First-principles data

At the r2SCAN level, Pu2C3-type Y2C3 (-2% strain applied along the [110] axis) (remark: doubtful: the cells may differ in a second way, such as a distortion that only some of them made, so their differences needn't come from the stated change) shows a distance from yttrium to the closest atom in its first coordination shell of 2.458 Å. According to r2SCAN, Y5S6 in C2/m has a distance from yttrium to the closest atom in its first coordination shell of 2.734 Å and a first-shell Y bond distance (max.) of 2.774 Å.